Computed values

r2SCAN+rVV10 gives Ca5YSe6 (No. 12) a mean Ca Bader volume of 13.7 Å³, a mean Y Bader volume of 15.9 Å³ and a mean Se Bader volume of 36.3 Å³.